DFT results

| Compound | System | Functional | Remark | Result |
|---|---|---|---|---|
| melt-quenched amorphous InGaZnO4 (quench rate 270 K/ps) | O atom (bonded to 1 Ga and 2 Zn; to 1 Ga and 3 Zn without the defect; 3.12 Å from the defect) at an O vacancy with one H 3.6 Å away (charge -1; as H on metal; the missing O was bonded to 2 In and 1 Ga; the metals nearest to the vacant site are Zn at 1.5 Å, In at 1.9 Å, Zn at 2.1 Å, Zn at 2.6 Å and Ga at 3.0 Å) | HSE06 on r²SCAN geometries | such values missed their lab check; a learned potential made the glass; metals trap two of the electrons, and in HSE06 such forms are almost never as stable as charge +1; includes a lasting rearrangement of the glass; the sign means little, as η is near 1 | ¹⁷O quadrupole coupling C_Q (eQV_zz/h) 3.83 MHz |
| amorphous InGaO_x (In/Ga = 1/2) | O atom (bonded to 1 In and 2 Ga; 3.64 Å from the defect) at interstitial H (charge +1; as a hydroxyl; nearest metals Ga at 2.4 Å, In at 2.6 Å, In at 2.7 Å, In at 3.0 Å and Ga at 3.1 Å) | HSE06 on r²SCAN geometries | such values missed their lab check; a learned potential made the glass | ¹⁷O quadrupole coupling C_Q (eQV_zz/h) 5.02 MHz |
| amorphous In-Ga-Zn oxide (In:Ga:Zn = 4:2:3) | O atom (bonded to 1 Ga and 3 Zn; 2.64 Å from the defect) at an O vacancy with one H 3.7 Å away (charge -1; as H on metal; the missing O was bonded to 1 In, 1 Ga and 2 Zn; the metals nearest to the vacant site are Zn at 1.6 Å, In at 2.0 Å, In at 2.2 Å, Zn at 2.3 Å and Ga at 3.0 Å) | LAK on r²SCAN geometries | such values missed their lab check; a learned potential made the glass; it may ionize in a larger cell; metals trap two of the electrons, and in HSE06 such forms are almost never as stable as charge +1 | ¹⁷O quadrupole coupling C_Q (eQV_zz/h) 3.66 MHz |
| amorphous GaZnO_x (Ga/Zn = 1/1) | O atom (neighbours Ga at 1.88 Å (which has 3 O), Ga at 1.92 Å (5 O), Zn at 1.99 Å (4 O); 1.79 Å from the defect) at an O vacancy with one H 4.0 Å away (charge -1; as H on metal; the missing O was bonded to 2 Ga and 2 Zn; the metals nearest to the vacant site are Ga at 1.3 Å, Zn at 1.8 Å, Zn at 2.1 Å, Zn at 3.2 Å and Zn at 3.4 Å) | LAK on r²SCAN geometries | such values missed their lab check; a learned potential made the glass; metals trap two of the electrons; the sign means little, as η is near 1 | ¹⁷O quadrupole coupling C_Q (eQV_zz/h) 4.11 MHz; EFG asymmetry parameter η 0.93 |
| amorphous In-Ga-Zn oxide (In:Ga:Zn = 3:2:1) | O atom (bonded to 1 In and 2 Ga at 1.86 to 2.26 Å), defect-free, quenched sample 7 | LAK on r²SCAN geometries | such values missed their lab check; a learned potential made the glass | ¹⁷O quadrupole coupling C_Q (eQV_zz/h) 4.03 MHz |
| amorphous In-Ga-Zn oxide (In:Ga:Zn = 5:1:6) | O atom (bonded to 2 In and 2 Zn; 3.31 Å from the defect) at an O vacancy holding two H (charge +2; as one H on metal and a hydroxyl; the missing O was bonded to 2 In and 1 Ga; nearest metals Ga at 1.8 Å, In at 2.3 Å, In at 2.4 Å, Zn at 3.4 Å and Zn at 3.7 Å) | LAK on r²SCAN geometries | such values missed their lab check; a learned potential made the glass | ¹⁷O quadrupole coupling C_Q (eQV_zz/h) -2.97 MHz |
| amorphous In-Ga-Zn oxide (In:Ga:Zn = 2:1:3) | O atom (bonded to 2 In, 1 Ga and 1 Zn at 1.87 to 2.43 Å), defect-free, quenched sample 6 | LAK on r²SCAN geometries | such values missed their lab check; a learned potential made the glass | ¹⁷O quadrupole coupling C_Q (eQV_zz/h) -3.19 MHz |
| amorphous In-Ga oxide (In:Ga = 2:1) | O atom (bonded to 4 In; 3.66 Å from the defect) at interstitial H (charge -1; as a hydroxyl; nearest metals Ga at 2.5 Å, In at 2.7 Å, In at 2.8 Å, In at 3.0 Å and In at 3.1 Å) | r2SCAN | such values missed their lab check; a learned potential made the glass; it may ionize in a larger cell; metals trap two of the electrons, and in HSE06 such forms are almost never as stable as charge +1; includes a lasting rearrangement of the glass | ¹⁷O quadrupole coupling C_Q (eQV_zz/h) 1.76 MHz; EFG asymmetry parameter η 0.10 |
| amorphous In-Zn oxide (In:Zn = 1:5) | O atom (bonded to 4 Zn at 1.92 to 2.02 Å), defect-free, quenched sample 5 | LAK on r²SCAN geometries | such values missed their lab check; a learned potential made the glass | ¹⁷O quadrupole coupling C_Q (eQV_zz/h) 1.47 MHz |
| amorphous InZnO_x (In/Zn = 5/1) | O atom (bonded to 3 In at 2.08 to 2.12 Å), quenched structure 6, no defects | LAK on r²SCAN geometries | such values missed their lab check; a learned potential made the glass | ¹⁷O quadrupole coupling C_Q (eQV_zz/h) 3.66 MHz |
| Ga2O3 (amorphous) | O atom (bonded to 3 Ga at 1.84 to 1.89 Å) (the 3rd highest in coupling of 4 such), quenched structure 5, no defects | r²SCAN with semicore states | such values missed their lab check; a learned potential made the glass | ¹⁷O quadrupole coupling C_Q (eQV_zz/h) 5.89 MHz |
| amorphous InGaO_x (In/Ga = 1/5) | O atom (bonded to 3 Ga at 1.83 to 2.00 Å), quenched structure 6, no defects | r²SCAN with semicore states | such values missed their lab check; a learned potential made the glass | ¹⁷O quadrupole coupling C_Q (eQV_zz/h) 5.98 MHz |